Calculated properties

We ran r2SCAN+rVV10 on PtMnCdCuO$_{6}$ (space group No. 51) and found that its magnetic moment is 0.20 μB per atom.
When VCs$_{3}$O$_{4}$ (space group No. 62) is calculated with DFT-HSE06, the magnetic moment is 0.00 μB per atom.
When Mn$_{2}$NiGeO$_{6}$ (space group No. 146) is calculated with r2SCAN+U, the magnetic moment is 0.60 μB per atom.
When VO$_{2}$F (space group No. 36) is calculated with r2SCAN+U, the magnetic moment is 0.00 μB per atom.
When AlY$_{4}$S$_{3}$ (space group No. 221) is calculated with DFT-r2SCAN, the magnetic moment is 0.00 μB per atom.
When PtW (space group No. 51) is calculated with DFT-r2SCAN, the magnetic moment is 0.00 μB per atom.
We ran DFT-r2SCAN on AlInSe$_{3}$S$_{2}$ (space group No. 9) and found that its magnetic moment is 0.00 μB per atom.
When YCaTe$_{2}$ (space group No. 129) is calculated with r2SCAN+rVV10, the magnetic moment is 0.00 μB per atom.
We ran r2SCAN+rVV10 on In4Ge4Si4AsP3 (space group Cm) and found that its magnetic moment is 0.00 μB per atom.
When LaC$_{2}$ (space group No. 71) is calculated with rev-vdW-DF2, the magnetic moment is 0.00 μB per atom.
When MnCO3 (space group P2/c) is calculated with r2SCAN+U, the magnetic moment is 0.00 μB per atom.
We ran DFT-HSE06 on β-NaFeO2-type ZnGeN$_{2}$ and found that its magnetic moment is 0.00 μB per atom.
When Li2O2 (space group P-6) is calculated with DFT-r2SCAN, the magnetic moment is 0.00 μB per atom.
We ran r2SCAN+rVV10 on Cd$_{3}$O$_{2}$Se (space group No. 63) and found that its magnetic moment is 0.00 μB per atom.
We ran DFT-r2SCAN on AuSr$_{2}$Si$_{3}$ (space group No. 69) and found that its magnetic moment is 0.00 μB per atom.
When Zr6CO2 (space group P-31m) is calculated with DFT-r2SCAN, the magnetic moment is 0.00 μB per atom.